First-principles data

* SmBiAl2Mo2O12 in #147: r²SCAN+U bulk modulus 158 GPa
* RuVO4 in #109: r2SCAN largest atomic moment 0.92 μB, magnetisation 0.19 T, size of the spin polarisation at Fermi level 96 %, lead of parallel spins over the best other order -15 meV per magnetic atom
* SrCu2O4 in Fmmm: HSE06+D3 calculated band gap 2.44 eV
* TiRu2O6 in P21/c, (11-1) surface: r2SCAN surface energy 0.97 J/m²
* CaLaC4 in #141: r2SCAN least plasma energy over polarisations 3.04 eV, ratio of the second-greatest to the greatest of the three principal plasma energies 1, share of sunlight that a flat surface absorbs 46 %, transmittance of daylight through a film 200 nm thick 29 %, plasmonic quality −ε1/ε2 at 555 nm 0.00, reflectance at 555 nm 18 %
* LaY3Rh3PtSbTe3 in #38, temperature: 300: Boltzmann equation in r²SCAN mean lattice thermal conductivity at 300 K by the Boltzmann equation in r2SCAN 1.71 W/(m K), lattice thermal conductivity in its worst direction at 300 K by the Boltzmann equation in r2SCAN 1.49 W/(m K), ratio of the best direction's lattice thermal conductivity to the worst's at 300 K by the Boltzmann equation in r2SCAN 1.35, mean width of the phonons, as a share of their frequency, at 300 K by the Boltzmann equation in r2SCAN 1.40 %, share of the lattice thermal conductivity that is tunnelling between modes at 300 K by the Boltzmann equation in r2SCAN 8.30 %
* CuBe2(211) in #227: r2SCAN surface energy 2.51 J/m²
* ordered CdSb0.5As0.5 in #19: r²SCAN+rVV10 magnetic moment 0.00 μB per atom
* Hf6ON2 in P-31m, (10-10) surface: r2SCAN surface energy 2.05 J/m²
* CuGaI4 in #82: LDA calculated least direct gap 1.58 eV
* FeIr8 in #139: r2SCAN density 20.98 g/cm³, energy above competing phases 38 meV/atom, cohesive energy 6.88 eV/atom, states at Fermi level 0.87 per eV per atom
* MoOsB3 in #186: r2SCAN density 10.75 g/cm³, energy above competing phases 115 meV/atom, cohesive energy 6.74 eV/atom, states at Fermi level 0.24 per eV per atom
* ilmenite-type CuVO3 in R-3: r²SCAN+U bulk modulus 167 GPa
* Na4SnGeBr2Cl6 in P1: G0W0 with spin-orbit coupling calculated band gap 4.62 eV
* Be2MnTe3 in Imm2, temperature: 300: r²SCAN+rVV10 share of the heat-carrying phonons' scattering that is by four-phonon collisions at 300 K by the Boltzmann equation in r2SCAN 10.8 %, free path beyond which half of the heat is carried at 300 K by the Boltzmann equation in r2SCAN 137.1 nm
* Cu6Cr3RhMo4O24 in #1: r2SCAN shear modulus 51 GPa, Young's modulus 132 GPa
* BaCa2 in P-3m1: r2SCAN density 2.44 g/cm³, energy above competing phases 42 meV/atom, states at Fermi level 1.08 per eV per atom
* Ca6Pd3RhO12 in #2: r2SCAN volume 12.6 Å³ per atom
* ScHfN2 in #123: PBEsol phonon-limited resistivity at 300 K along the best direction 8.72 μΩ cm, ratio of the highest to the lowest resistivity by direction 1.05, phonon-limited resistivity at 77 K by Ziman's formula 0.64 μΩ cm, rise of the phonon-limited resistivity with temperature at 300 K 0.480 % per K, Drude lifetime of the electrons at 300 K 11.4 fs, plasma energy in PBEsol 6.89 eV
* Cu3VO4 in #121: r2SCAN magnetic moment 0.00 μB per atom
* HgZn2Te3 in #44: HSE06 volume 30.9 Å³ per atom
* PbNb2O6 in #38: r²SCAN+rVV10 calculated least direct gap 2.95 eV
* Nb6V3O11 in #164: r²SCAN+U formation energy -2.28 eV per atom
* TiFe4CoAl2 in #160: r2SCAN volume 12.4 Å³ per atom